fcc indium was studied in optPBE-vdW, where its electronic density of states near the Fermi level (within about 0.2 eV) equals 0.449 states/eV per atom, its average Fermi velocity equals 13.91 10⁵ m/s and its energy relative to the I4/mmm phase equals -0.54 meV atom⁻¹.